Relaxed structures from a DFT study of an ordered monolayer of the carboxylic acid C12H24O3 (R-COOH → RCOO* + ½ H2, R = 11-hydroxyundecyl) on bare Mo(110)

They can include metastable forms, forms that only their symmetry keeps from distorting, and reference structures, such as a clean host or a free molecule. Many lattices were held, and may come from another functional. Learned potentials proposed many of the starting structures, and made any amorphous part.

A slab (12 C, 23 H, 12 Mo and 3 O atoms), relaxed in rev-vdW-DF2 with the first 6 atoms held:
50
Lattice="0.9076 5.1342 0 -3.6304 2.5671 0 0 0 42" pbc="T T F"
Mo -1.815 1.284 1
Mo -2.723 3.851 1
Mo 0 3.851 1
Mo 0 0 3.223
Mo -0.908 2.567 3.223
Mo -1.815 5.134 3.223
Mo -2.71 3.856 5.437
Mo -0.922 6.408 5.435
Mo 0 3.851 5.474
Mo -0.011 0.016 7.543
Mo -0.841 2.551 7.589
Mo -1.797 5.168 7.802
O -1.06 3.752 9.34
O -2.371 6.599 9.334
C 0.177 3.216 9.622
H -0.908 0.792 10.799
C 0.313 2.572 10.981
H -2.363 4.591 10.998
H -1.785 2.204 11.394
C -0.82 1.672 11.463
H 0.429 3.42 11.688
C -0.555 1.233 12.907
H -3.231 3.237 12.948
H -0.923 4.61 12.943
H -0.391 2.134 13.531
C -0.754 5.527 13.541
H -1.709 6.087 13.503
H 0.51 4.595 15.033
C -0.452 5.143 14.99
H -1.694 3.369 15.056
H -1.203 0.93 15.586
C -1.545 4.297 15.644
H -2.509 4.839 15.593
H -0.279 3.392 17.149
C -1.243 3.935 17.098
H -2.468 2.156 17.171
H -3.304 3.622 17.686
H -1.092 4.864 17.681
C -2.335 3.09 17.753
C -2.05 2.736 19.214
H -2.265 6.013 19.2
H -1.052 2.262 19.29
H -2.001 3.662 19.818
H 0.441 4.842 19.769
C -2.192 6.932 19.81
C -1.879 6.53 21.246
H -0.86 6.11 21.306
O -2.744 5.489 21.738
H -2.818 2.281 21.912
H -0.008 3.294 21.862

A slab (12 C, 23 H, 16 Mo and 3 O atoms), relaxed in rev-vdW-DF2 with the first 8 atoms held:
54
Lattice="-5.4456 0 0 -0.9076 -5.1342 0 0 0 42" pbc="T T F"
Mo -5.446 -3.851 1
Mo -2.723 -3.851 1
Mo -3.63 -1.284 1
Mo -0.908 -1.284 1
Mo -4.538 -2.567 3.223
Mo -1.815 -2.567 3.223
Mo -2.723 0 3.223
Mo 0 0 3.223
Mo -3.599 -1.275 5.437
Mo -0.904 -1.299 5.425
Mo -5.455 -3.846 5.463
Mo -2.727 -3.838 5.473
Mo -4.565 -2.546 7.617
Mo -2.739 -0.058 7.609
Mo -0.077 -0.04 7.576
Mo -1.811 -2.585 7.687
O -4.405 -3.95 9.235
O -1.304 -3.906 9.331
C -5.557 -3.224 9.535
H -1.33 -0.869 10.275
C -5.459 -2.484 10.847
H -4.51 -1.917 10.836
C -1.178 -1.545 11.14
H -2.112 -2.125 11.255
H -5.372 -3.246 11.649
H -2.968 -4.12 11.768
H -5.381 -0.199 12.276
C -0.916 -0.705 12.387
C -2.89 -4.781 12.652
H -2.973 -0.133 12.76
H -3.666 -2.176 13.329
H -0.818 -1.366 13.269
H -1.583 -3.499 13.799
C -2.587 -3.959 13.904
C -3.609 -2.864 14.194
H -4.617 -3.317 14.286
H -2.516 -4.635 14.776
H -4.382 -0.288 14.876
H -2.291 -1.609 15.363
C -3.296 -2.065 15.458
C -4.323 -0.972 15.744
H -5.329 -1.426 15.842
H -3.228 -2.747 16.325
H -6.02 -3.53 16.383
H -3.923 -4.838 16.909
C -4.019 -0.162 17.003
C -5.969 -4.207 17.254
H -1.524 -4.667 17.358
H -3.959 -0.843 17.873
H -4.656 -2.939 18.411
C -5.669 -3.381 18.489
O -1.221 -2.343 18.587
H -0.975 -1.744 19.316
H -5.687 -4.024 19.393
